At the LDA level, a neutral O-site vacancy (V(O)) (site 2 of 4) in ordered Mg0.75Cd0.125Zn0.125O (C2/m) (32-atom cell) shows a computed largest E_g near the Fermi energy of 1.839 eV and a computed E_gap (HOMO-LUMO) of 1.839 eV. At the BLYP level, a film with its surfaces parallel to the (100) planes of Ba2TaAs3 (about 13 Å thick (on the ordered crystal's own axes)) (remark: doubtful) shows an electronic DOS in a window of about ±0.2 eV centered on the Fermi energy of 0.356 states/eV per atom. At the HISS level, La2CuO4 (Cmce) shows an electronic DOS in a window of about ±0.4 eV centered on the Fermi energy of 0.103 states/eV per atom. According to r²SCAN+rVV10, Hf3NbN4 (R-3m) has an electronic DOS in a window of about ±0.2 eV centered on the Fermi energy of 0.321 states/eV per atom. According to SOGGA, a B atom occupying a Si lattice site (B(Si)) in Cu2MnSiSe4 (I-42m) (1 in 4) (remark: doubtful: it includes the strain energy of another functional's geometry) has a substitution energy of 0.93 eV. According to r²SCAN+rVV10, a (110) slab of Fe2HfF8 (I-42m) (7.0 Å film) has an E_vac − E_VBM of 5.67 eV. According to LDA, a film with its surfaces parallel to the (010) planes of NbMo4 (about 9 Å thick ({110} on the underlying cubic axes), with W for the outermost Mo) has a WF of 4.65 eV. According to LDA+U, RbCaVCl6 (P312) (remark: doubtful: the run may have ended in a false, metastable or unconverged electronic or spin state) has a computed largest E_g near the Fermi energy of 2.396 eV and a computed E_gap (HOMO-LUMO) of 0.000 eV. According to r²SCAN, Ag6SnSb (P4/mmm) has a mean atomic volume of 19.1 Å³ per atom. According to HISS, a (10-10) slab of Sc2ZnAl3 (P6_3/mmc) (13.8 Å film) has an electronic DOS in a window of about ±0.2 eV centered on the Fermi energy of 0.543 states/eV per atom. According to r²SCAN+rVV10, a Bi atom occupying a Ge lattice site (Bi(Ge)) in K3H2GeNO3 (P-1) (1 in 4) has a net spin magnetisation per cell of 1 Bohr magnetons and a largest single-site spin moment (m_max) of 0.245 Bohr magnetons. At the PET-OMat-S (machine-learned potential) level, Cs5Hg19 (I4/m) shows an enthalpy of formation of -0.23 eV per atom. At the r²SCAN level, Zn3In2Ge3N8 (Cmm2) shows an electronic DOS in a window of about ±0.4 eV centered on the Fermi energy of 0.071 states/eV per atom. At the r²SCAN level, Sr2Ta2O7 (Cmcm) shows an enthalpy of formation of -3.36 eV per atom. At the r²SCAN level, Ba2CaIn2Sb4 (C2/m) shows a shortest interatomic contact of 2.885 Å. According to r²SCAN, an Al atom occupying a Si lattice site (Al(Si)) in Ba2SiS4 (P2_1/m) (1 in 4) has an a-axis length of 6.761 Å, a b of 6.600 Å, a c-axis length of 9.019 Å, an average of the 4 shortest interatomic distances from the doping site of 2.244 Å and a per-atom volume change ΔV/V_0 of -0.371 %. According to r²SCAN, a H atom occupying an O lattice site (H(O)) (site 2 of 3) in ordered Ba0.5Sr0.5Al2O4 (Imm2) (6.25% H) has an a-axis length of 8.410 Å, a b of 9.121 Å, a c-axis length of 5.124 Å, an average of the 2 shortest interatomic distances from the doping site of 2.112 Å and a per-atom volume change ΔV/V_0 of 1.566 %. At the HSE06 level, a neutral Ti-site vacancy (V(Ti)) in Ti3Zn2N (P4_132) (24-atom cell, from the pure elements) (remark: doubtful: it includes the strain energy of another functional's geometry) shows a formation enthalpy of 2.39 eV. At the BEEF-vdW level, Mg2Rh2Zn (P4/mbm) (remark: doubtful: it includes the strain energy of another functional's geometry) shows an enthalpy of formation of -0.42 eV per atom. At the vdW-DF-cx level, a Rh atom occupying a Zn lattice site (Rh(Zn)) in ZnTe (P6_422) (1 in 12) (remark: doubtful: the moment doesn't fit the electron count, so bands are partly filled on this k-mesh) shows a net spin magnetisation per cell of 0.896 Bohr magnetons and a largest single-site spin moment (m_max) of 0.497 Bohr magnetons. According to HSE06, a (11-20) slab of RuTlF6 (R-3m) (3.9 Å film) has an EA of 5.79 eV. At the HSE06 level, the (101) surface of AgTlI2 (I4/mcm) (11.1 Å film) shows an E_vac − E_VBM of 6.28 eV. According to r²SCAN, Ag5ZnP (P4/mmm) has a mean atomic volume of 17.5 Å³ per atom. According to MACE-MPA-0 (machine-learned potential), ordered Ta1.5Nb0.5Ru (Amm2) has an enthalpy of formation of -0.28 eV per atom. According to r²SCAN, a S atom occupying an As lattice site (S(As)) (site 2 of 4) in In3B2As4Sb (P1) (1 in 16) has a substitution energy of -0.30 eV. At the WC level, the (110) surface of BaY4In5 (P4/mmm) (10.7 Å film) shows an electronic DOS in a window of about ±0.2 eV centered on the Fermi energy of 0.765 states/eV per atom. At the PBEsol level, PdAg8 (I4/mmm) shows a mean atomic volume of 16.4 Å³ per atom. According to HSE06, WOBr2I2 (C2/m) has an electronic DOS in a window of about ±0.4 eV centered on the Fermi energy of 0.084 states/eV per atom. At the PBEsol level, a (010) slab of BiSb3Te6 (P2_1/m) (8.5 Å film) shows an E_vac − E_VBM of 4.86 eV. At the HSE06 level, a neutral C interstitial in Y8GeSe3S3 (R-3m) (30-atom cell) shows an electronic DOS in a window of about ±0.4 eV centered on the Fermi energy of 0.325 states/eV per atom. At the r²SCAN+D4 level, ordered In0.2Al0.8P0.8As0.2 (Imm2) (remark: doubtful) shows an electron effective mass m* of 0.38 m₀. According to HSE06, a (10-10) slab of AgCuNiSn (R-3m) (5.0 Å film) has an electronic DOS in a window of about ±0.2 eV centered on the Fermi energy of 0.444 states/eV per atom.